First-principles data

compound; symmetry; case; functional; remark; result
Sc₄Zr₂Ti₃Al₁₉ intermetallic; #47; -; DFT-r2SCAN; -; bulk elastic modulus 102 GPa
Nb₃Cu₂Pb₂ intermetallic; #123; -; DFT-r2SCAN; -; formation energy from the elements 0.1 eV/atom
CsBa3I6; P21/m; -; DFT-HSE06; -; calculated minimum direct energy gap 0.57 eV
Sr₂NiSbO₆; #87; -; DFT-HSE06; -; calculated minimum direct energy gap 2.02 eV
barium calcium titanium oxide (Ba₂CaTi₃O₉); #156; -; DFT-HSE06; -; net spin moment 0.0 μB per atom
Hf₂Cu₂Ga₃ intermetallic; #63; helium interstitial (Heᵢ); DFT-r2SCAN; in a cell of 28 atoms; "He binding energy (one added atom) -2.67 eV; excess volume of the cell with one added He atom over the pristine cell 8.2 Å³"
yttrium nickel boride (YNi₃B₂); #191; -; DFT-r2SCAN; -; net spin moment 0.0 μB per atom
SrCuZnGaS4; P31; -; DFT-r2SCAN; -; "D_calc 4.05 g/cm^3; cohesive energy E_c 3.91 eV/atom"
Bi₇As₉O₂₄; #1; -; DFT-r2SCAN; -; bulk elastic modulus 26 GPa
CsCl-type HfCo; -; -; DFT-r2SCAN; -; min(E_non-FM) − E_FM 34 meV per magnetic atom
K4Na14Ba9O18; P4mm; (100) surface; band alignment in G0W0 (on r2SCAN's bands); a learned potential puts a cut that couldn't be used 0.38 J/m² lower; "G0W0 ionization potential of the most stable surface 4.12 eV; G0W0 electron affinity 0.22 eV"
NbO2; P21/c; (111) surface; DFT-r2SCAN; -; surface formation energy 1.2 J m-2